Compound, System, Functional, Remark, Result
reaction Ti(CH3CH(CH3)O)* → Ti(CH3C(CH3)O)* + H* on Si/Ti-terminated C54-TiSi2(131) (axes a < b < c), -, RPBE//rev-vdW-DF2, -, forward activation barrier from the adsorbed reactant 1.22 eV
dissociation of adsorbed Al(C2H5)3I into Al(C2H5)3* and I* on Al-terminated ZrAl3(110) (D0₂₃ structure), -, r2SCAN+rVV10//rev-vdW-DF2, "the same calculation in rev-vdW-DF2 missed its lab check; only an estimate, as no saddle converged", forward activation barrier from the adsorbed reactant 0.72 eV
decomposition of surface-bound (CH3)2NNH2 to surface-bound CH3N(CH2)NH2 and hydrogen adatom on Co(0001), -, RPBE//rev-vdW-DF2, -, "forward activation barrier from the adsorbed reactant 1.00 eV; apparent activation barrier, referenced to the gas-phase reactant 0.91 eV"
reaction IrCp(CO)2* → IrCp(CO)* + CO* on Ir(111) precovered with 3.7 NH per nm², 1.61 nm² cell, rev-vdW-DF2, "this method missed its lab check on clean surfaces' barriers; an adsorbate's ring lies on the surface, and has nearly left its metal; the layer has a lower arrangement that the search missed; the search may have missed a lower arrangement of the layer", forward activation barrier from the adsorbed reactant 0.46 eV
the reaction Ru(MeCp)2* → Ru(cyclo[C(CH2)CHCHCHCH])(MeCp)* + H* on Ru(0001) precovered with 10.1 H per nm², 1.59 nm² cell, optB88-vdW//rev-vdW-DF2, the same calculation in rev-vdW-DF2 missed its lab check on clean surfaces' barriers; the search may have missed a lower arrangement of the layer, forward activation barrier from the adsorbed reactant 0.66 eV; ΔE_TS relative to the clean surface (gas-phase reference for both) 0.27 eV
elementary step MoO2Cl2* → MoO2Cl* + Cl* on the Si termination of Mo3Si(110) at 11.8 nm⁻² O precoverage, 1.35 nm² cell, RPBE//rev-vdW-DF2, "the surface itself rearranges; the layer rearranges into a higher form than its reference, and a lower one may exist; it may split as it lands; the layer has a lower arrangement that the search missed; the reactant is unbound in this method, so this means little", forward activation barrier from the adsorbed reactant 0.74 eV
the reaction CCCHC(C)O* → CCCHCC* + O* on Al/Cu-terminated θ-CuAl2(101), -, rev-vdW-DF2, this method missed its lab check; the surface itself rearranges; a much lower path may exist, forward activation barrier from the adsorbed reactant 1.23 eV
the reaction MoOF4* → MoF4* + O* on Mo(110) precovered with 7.1 CH3 per nm², 1.12 nm² cell, RPBE//rev-vdW-DF2, "the layer rearranges into a higher form than its reference, and a lower one may exist; the reactant is unbound in this method, so this means little", forward activation barrier from the adsorbed reactant 0.36 eV
reaction SiI4* → SiI3* + I* on Si-terminated ZrSi2(021) (axes c < a < b), -, rev-vdW-DF2, this method missed its lab check; it probably has a faster way to split, "forward activation barrier from the adsorbed reactant 0.18 eV; apparent activation barrier, referenced to the gas-phase reactant -1.49 eV"
dissociation of adsorbed SiCl4 into SiCl3* and Cl* on Si-terminated CoSi2(111) bearing 3.4 acetylacetonate per nm², "1.49 nm² cell, acac: acetylacetonate", r2SCAN+rVV10//rev-vdW-DF2, "the same calculation in rev-vdW-DF2 missed its lab check on clean surfaces' barriers; the surface itself rearranges; the layer rearranges into a lower form than its reference; the layer has a lower arrangement that the search missed; the barrier may be too high, as the path starts above the reactants' lowest state; counts from the reactant's rearranged layer; the top may be too high, as its layer is in a higher form than the reactant's; the barrier may be too low, as DFT didn't follow the whole path", forward activation barrier from the adsorbed reactant 2.32 eV
reaction SiH3N(CH3)2* → N(CH3)2* + SiH3* on Si-terminated PtSi(011) (axes b < a < c) precovered with 5.1 F per nm², 1.58 nm² cell, r2SCAN+rVV10//rev-vdW-DF2, "the same calculation in rev-vdW-DF2 missed its lab check on clean surfaces' barriers; the surface itself rearranges; the layer rearranges into a higher form than its reference, and a lower one may exist", forward activation barrier from the adsorbed reactant 0.89 eV
CH3O* + SiI3* formation from SiI3OCH3* on the (210) plane of HfSi with a terminating Si layer (unit cell edges b < c < a), -, rev-vdW-DF2, "this method missed its lab check; an adsorbate has partly split; the path may rise further; it probably has a faster way to split; only an estimate, as no saddle converged", forward activation barrier from the adsorbed reactant 0.15 eV